Simulation summary

triclinic Ag$_3$CuZn$_4$Ge$_2$Si$_2$Te$_{12}$ (space group P1) was studied in r²SCAN, where its net magnetic moment equals 0.00 μB/atom.

Within r²SCAN, CuSi2 (space group Fm-3m) is found to have a net magnetic moment of 0.00 μB/atom.

Hf(CN2)F2 (space group P4/mmm) was studied in r2SCANh, where its net magnetic moment equals 0.00 μB/atom.

monoclinic scandium magnesium oxide (Sc$_4$MgO) (space group C2/c) was studied in r²SCAN (remark: the magnetic order is undecided), where its net magnetic moment equals 0.30 μB/atom.

Within optB86b-vdW, monoclinic TlBi$_3$Te$_2$I$_6$ (space group C2) is found to have a net magnetic moment of 0.00 μB/atom.

Within r2SCAN+rVV10, monoclinic K$_2$HgZn$_2$SnTe$_6$ (space group C2/c) is found to have a net magnetic moment of 0.00 μB/atom.

triclinic Li$_3$GeAs$_3$Te$_7$ (space group P1) was studied in r²SCAN, where its net magnetic moment equals 0.00 μB/atom.

cubic PbHfO3 (space group Pm-3m) was studied in r2SCANh, where its net magnetic moment equals 0.00 μB/atom.

rhombohedral Li$_2$CaGe$_2$Te$_4$ (space group R$\bar{3}$m) was studied in r2SCAN+rVV10, where its net magnetic moment equals 0.00 μB/atom.

orthorhombic lead metaniobate (space group Pbcn) was studied in HSE06, where its net magnetic moment equals 0.00 μB/atom.

orthorhombic barium magnesium platinum oxide (BaMgPt$_2$O$_6$) (space group C222$_1$) was studied in r²SCAN, where its net magnetic moment equals 0.00 μB/atom.

cubic CsGaSn$_{24}$Ge$_4$Sb$_4$ (space group F$\bar{4}$3m) was studied in HSE06, where its net magnetic moment equals 0.00 μB/atom.

Within r2SCAN+D4, Bi2CdS4 (space group R-3m) is found to have a net magnetic moment of 0.00 μB/atom.

tetragonal magnesium phosphide (MgP$_2$) (space group P4$_1$2$_1$2) was studied in r2SCAN+rVV10, where its net magnetic moment equals 0.00 μB/atom.

Within r2SCAN+rVV10, monoclinic (OF$_2$)(SF$_6$) (space group Cm) is found to have a net magnetic moment of 0.00 μB/atom.

Within r2SCAN+rVV10, MgAl2SiP4 (space group Pmn21) is found to have a net magnetic moment of 0.00 μB/atom.